Within RPBE on rescaled PBEsol geometries, a (30-32) slab of Ru in P6$_3$/mmc (vicinal, unreconstructed, terrace plane: (10-11), terrace termination: short d$_{12}$, edge termination: 2nd lowest PBEsol energy, min. CN: 6 (Ru)) (remark: not checked against measurements) is found to have a WF of 4.46 eV. In experiments on Ru (hcp, P63/mmc), the work function is 4.52 eV (photoelectric).
Within r2SCAN molecular dynamics, a struck C lattice atom in SiC in P6$_3$mc (polytype 4H, site: one of the inequivalent positions, coordination: 4 Si, cell: 192 atoms at 0 K, recoil direction: [0.59 -1 0.41 -0.04], angle to bonded-neighbor direction: 34°, impact parameter: 0.4 Å to C lying 3.0 Å ahead, recoil energy: 29.7 eV, one run) is found to have a potential energy increase ΔU with respect to the ideal lattice after 23.71 fs of 18.62 eV, a potential energy increase ΔU with respect to the ideal lattice after 36.92 fs of 24.09 eV, a potential energy increase ΔU with respect to the ideal lattice after 53.53 fs of 22.96 eV, a potential energy increase ΔU with respect to the ideal lattice after 81.2 fs of 20.82 eV, a potential energy increase ΔU with respect to the ideal lattice after 122.01 fs of 20.80 eV and a potential energy increase ΔU with respect to the ideal lattice after 180.84 fs of 20.07 eV.
N_O in a-InGaZnO$_4$ (cooling rate 3 K/ps) (threefold O site in the pristine host, with Zn at 1.99 Å and In at 2.03 and 2.05 Å) was studied in HSE06 (remark: a learned potential made the glass; not checked against measurements, and a related check on crystals missed; a single hole may be bound too weakly; one site in one model), where its correlation energy U equals 0.28 eV.
Within PBEsol on HSE06 geometries, a carbon-on-nitrogen substitution in BN in F-43m (charge 0, spin 1/2, about C3v symmetry, nucleus: N with 4 B at 1.53 to 1.58 Å, 2.62 Å from the atom with the most spin, mean of 3 alike) is found to have an isotropic ¹⁴N hfcc of 2.32 MHz, an axial part b of the ¹⁴N hyperfine interaction (A∥ = a$_{iso}$ + 2b) of 2.48 MHz, a quadrupolar coupling constant C$_Q$ for nitrogen-14 of 0.41 MHz and a N↑ − N↓ in the atom's Voronoi cell of 0.038 electrons.
Within LC-ωPBE-D3(BJ)/SMD//B3LYP-D4, aqueous-phase hydrolytic Si–Cl bond scission facilitated by HF in the SiH$_2$(SiH$_3$)–Cl cluster representing a halogen-etched Si surface (associative attack at 1 molar etchant, with 3 more water molecules included explicitly) (remark: this method missed its lab check; rough, as its top isn't a saddle) is found to have a Gibbs free energy barrier at 25 °C (largest rise from the reactants or any preceding minimum) of 35.3 kJ/mol and a common logarithm of the transition-state theory (TST) rate per bond per second in 1 molar etchant at 25 °C of 6.6.
Within r2SCAN+rVV10, a loss peak (mostly the O-H stretch of hydrogen-bonded OH bonded to Si) in the infrared difference spectrum (after less before, reacting groups only, field normal to the surface, 20 cm-1 line width) of the step O-SiHCl2* + H2O → O-SiHCl(OH)* + HCl (earlier: SiHCl3 binds at O-H and loses Cl as HCl) on amorphous SiO2 with 4.1 OH per nm² (1.5 nm² cell) (remark: not checked against measurements; one small patch, and a learned potential made the glass; the product may have lower forms) is found to have an integrated IR intensity of a single line as high as the loss peak, per cell of 18 km/mol.
The reaction Hf(MeCp)2Me2 → Hf(MeCp)2Me* + Me* (Hf(MeCp)2Me2 = dimethylbis(methylcyclopentadienyl)hafnium) on amorphous HfO2 with 6.7 OH per nm² (1.19 nm² cell, gas at 10 Pa) was studied in transition-state theory on r2SCAN+rVV10 (remark: this method missed its lab check on sticking probabilities; a lower path may exist; crowded by its periodic images; one patch of a glass that a learned potential made; other bonds change too; the product can fall back, so it assumes a further step that takes 1 s; with estimated vibrations), where its lg(r$_{net}$ / s⁻¹) per site, competing pathways excluded, T = 150 °C equals -5.7, its lg(r$_{net}$ / s⁻¹) per site, competing pathways excluded, T = 250 °C equals -5.3, its lg(r$_{net}$ / s⁻¹) per site, competing pathways excluded, T = 350 °C equals -7.0 and its lg(r$_{net}$ / s⁻¹) per site, competing pathways excluded, T = 450 °C equals -8.2.
Within rev-vdW-DF2, the reaction SiCl3CH3* → CH3* + SiCl3* on Si-terminated Mo3Si(110) (remark: not checked against measurements) is found to have a ΔE of reaction with adsorbates at infinite separation of -0.70 eV.